DFT results

| crystal | case | theory | remark | ¹⁷O C_Q [MHz] | quadrupolar asymmetry parameter ηQ |
|---|---|---|---|---|---|
| InGaZnO4 in the amorphous phase | O atom (bonded to 2 In, 1 Ga and 1 Zn; 3.80 Å from the defect) at an O vacancy holding two H (charge 0; as two H on metals; the missing O was bonded to 1 In, 1 Ga and 1 Zn; nearest metals Ga at 1.8 Å, Zn at 2.2 Å, In at 2.3 Å, Zn at 2.8 Å and Ga at 3.6 Å) | r2SCAN meta-GGA | such values missed their lab check; a learned potential made the glass; includes a lasting rearrangement of the glass | -3.28 | 0.62 |